First-principles data

Calculations on F on O's site next to Sc on Hf's site in HfZrO4 (Pc) (polar orthorhombic phase, Hf and Zr in alternate (001) planes, charge -1, spin 1/2, on the O site with 2 Hf and 1 Zr at a mean 2.11 Å, about C1 symmetry, nucleus: F with 1 Sc at 2.13 Å, 1 Hf at 2.24 Å and 1 Zr at 2.34 Å, part of the defect, 2.34 Å from the atom with the most spin) with r2SCAN on HSE06 geometries (remark: in a test radical the isotropic part was over 25% off the all-electron value) yield a ¹⁹F isotropic hyperfine interaction A_iso of 29.9 MHz and an anisotropic ¹⁹F hyperfine constant b (A∥ = a + 2b) of 4.72 MHz.